We ran HSE06@PBE on an atomically thin sheet of MoSSe (space group P-3m1) (3 layers thick) (remark: doubtful) and found that its ionization potential is 4.75 eV.
We ran SevenNet-l3i5 (machine-learned potential) on a L12 lanthanum tristannide(111) slab (space group Pm-3m) (5.5 Å thick film) and found that its surface energy is 0.35 J/m².